Computed values

Ta3TiC2Sn2 (P3m1) by GGA-PBEsol => elastic constant C33 272.1 GPa, elastic constant C44 109.0 GPa, VRH Poisson's ratio 0.292, speed of sound (longitudinal, polycrystalline) 4.673 km s⁻¹, transverse sound velocity vt of the polycrystalline aggregate 2.533 km s⁻¹, Debye temperature derived from elastic moduli 339.8 K
tetragonal N₇Ti₂Zr₅ (I4/mmm) by GGA-PBEsol => elastic constant C33 578.9 GPa, elastic constant C44 132.4 GPa, VRH Poisson's ratio 0.241
rhombohedral CdCl₆Sn (R-3) by GGA-PBEsol => elastic constant C33 55.90 GPa, elastic constant C44 18.21 GPa, VRH Poisson's ratio 0.264, speed of sound (longitudinal, polycrystalline) 3.496 km s⁻¹, transverse sound velocity vt of the polycrystalline aggregate 1.978 km s⁻¹, Debye temperature derived from elastic moduli 226.2 K
tetragonal C₂V₃ (P4/mbm) by r²SCAN => elastic constant C33 526.1 GPa, elastic constant C44 174.5 GPa, VRH Poisson's ratio 0.248, speed of sound (longitudinal, polycrystalline) 9.241 km s⁻¹, transverse sound velocity vt of the polycrystalline aggregate 5.349 km s⁻¹, Debye temperature derived from elastic moduli 842.9 K
trigonal AsGaSiTe (P3m1) by rev-vdW-DF2 => elastic constant C33 20.84 GPa, elastic constant C44 11.62 GPa, VRH Poisson's ratio 0.234
tetragonal Mo₅Nb₄W (P4/mmm) by GGA-PBEsol => elastic constant C33 430.2 GPa, elastic constant C44 82.57 GPa, VRH Poisson's ratio 0.316, speed of sound (longitudinal, polycrystalline) 5.997 km s⁻¹, transverse sound velocity vt of the polycrystalline aggregate 3.112 km s⁻¹, Debye temperature derived from elastic moduli 410.2 K
tetragonal Pb₂Ru (I4/mcm) by HISS => elastic constant C33 170.6 GPa, elastic constant C44 34.07 GPa, Γ-point frequency of the computational cell's topmost phonon branch 194.2 cm^-1, VRH Poisson's ratio 0.315, speed of sound (longitudinal, polycrystalline) 3.539 km s⁻¹, transverse sound velocity vt of the polycrystalline aggregate 1.839 km s⁻¹
tetragonal Ag₃Pt₂ (I4/mmm) by GGA-PBEsol => elastic constant C33 206.0 GPa, elastic constant C44 62.52 GPa, VRH Poisson's ratio 0.378, speed of sound (longitudinal, polycrystalline) 3.979 km s⁻¹, transverse sound velocity vt of the polycrystalline aggregate 1.765 km s⁻¹, Debye temperature derived from elastic moduli 236.1 K
rhombohedral AlCrIn₂O₆ (R3) by LDA => elastic constant C33 239.7 GPa, elastic constant C44 102.2 GPa, largest local magnetic moment (spin contribution) 2.454 μB, MAE (positive for easy axis) 0.002 meV/atom, MAE per unit volume (positive for easy-axis anisotropy) 0.036 MJ/m³, orbital magnetic moment of the most magnetic element -0.035 μB
trigonal Ba₆NiPt (P-31c) by GGA-PBEsol => elastic constant C33 32.01 GPa, elastic constant C44 8.95 GPa, VRH Poisson's ratio 0.250, speed of sound (longitudinal, polycrystalline) 2.349 km s⁻¹, transverse sound velocity vt of the polycrystalline aggregate 1.356 km s⁻¹, Debye temperature derived from elastic moduli 125.8 K
trigonal CInNbV (P-3m1) by GGA-PBEsol => elastic constant C33 275.0 GPa, elastic constant C44 109.5 GPa, VRH Poisson's ratio 0.240
tetragonal GaScZn₂ (P4/mmm) by GGA-PBEsol => elastic constant C33 135.8 GPa, elastic constant C44 65.89 GPa, VRH Poisson's ratio 0.261